DFT results

hybrid DFT (HSE06) predicts that oxygen vacancy (V_O) close to the interface between amorphous Al2O3 and amorphous InGa3Zn2O8 (0.3 Å into the a-InGa3Zn2O8 from interface 1) (remark: one site in one model; one charge is only metastable; the glass itself may hold the carrier; includes a wider rearrangement of the stack; a lower structure may be missing; this method missed its lab check) has a transition level above valence band of amorphous InGa3Zn2O8 (+2/+1) of 3.70 eV and a transition level above valence band of amorphous InGa3Zn2O8 (+2/0) of 2.92 eV.